First-principles data

formula; case; method; remark; adsorption energy of the intact molecule, negative when bound [eV]
OH-terminated amorphous HfO2 (6.7 OH nm⁻²); "HfCl4 adsorbed on a full inhibitor layer of ethanethiol (bound by EtSH + OH* → C2H5S* + H2O; 3.3 per nm²), less one molecule per cell,, 1.19 nm² cell"; rev-vdW-DF2//r²SCAN+rVV10; "not checked against measurements; includes a rearrangement of the surface; one patch of a glass that a learned potential made"; -1.67
bare TiN(100) slab; bis(ethylbenzene)molybdenum adsorbed, 1.16 nm² cell; rev-vdW-DF2//r²SCAN+rVV10; "not checked against measurements; a structure isn't fully relaxed"; -1.01